First-principles data

r2SCAN+rVV10 gives the (001) facet of clinocervantite (antimony(III,V) oxide) (t_film = 9.2 Å) a surface energy of 1.59 J/m².

DFT-PBE gives CuGaAl (F-43m) a mean density of states in a window of roughly ±0.4 eV centred on EF of 0.280 states/eV per atom.

DFT (r2SCAN) predicts that YbSi (Cmcm, orthorhombic) (remark: doubtful: two programs disagree under PBEsol) has a mean density of states in a window of roughly ±0.2 eV centred on EF of 0.324 states/eV per atom and an avg. Fermi velocity vF of 3.859 10⁵ m/s.

DFT (LDA) predicts that a Cl(Se) center in a sheet of MoSSe (Cl doping level: 25%) (remark: doubtful) has a cell spin magnetic moment of 0.266 Bohr magnetons and a largest on-site spin moment of 0.090 Bohr magnetons.

PW91 gives the Ru2CuAl (100) surface (Pmn21, orthorhombic) (t_film = 6.5 Å) a work function Φ of 4.83 eV.

PET-OMat-S+D3(BJ) (machine-learned potential) gives ordered Mg0.5Zn0.5SiAs2 (I-4, tetragonal) a bulk modulus B of 69 GPa.

DFT (LDA) gives a P(Ge) center in germanium (1 out of 32) a substitutional energy of 0.62 eV.

DFT-PBE predicts that the pyrite-type palladium diantimonide (111) surface (t_film = 11.2 Å) has a work function Φ of 4.37 eV.

DFT (LDA) gives the antifluorite dipotassium selenide (111) surface (t_film = 8.6 Å) a surface energy of 0.22 J/m².

PBE+D3(BJ) predicts that a 2D sheet of InAlTe3 (Cm, monoclinic) (1-layer slab) has a cleavage energy Ecl of 0.34 J/m².

hybrid DFT (HSE06) predicts that the (11-20) surface of CsRbClI (R3m) (5.1 Å film) has a calculated band-gap energy of 4.66 eV.

PBE+D3(BJ) predicts that an I(Te) center in TaMoS2Te2 (P-6m2, hexagonal) (1 out of 8) has a lattice parameter along the a axis of 3.332 Å, a c-axis length of 13.13 Å, a doped-site bond distance d_avg, averaged over the 3 nearest neighbours of 2.782 Å and a change in average atomic volume of 2.178 %.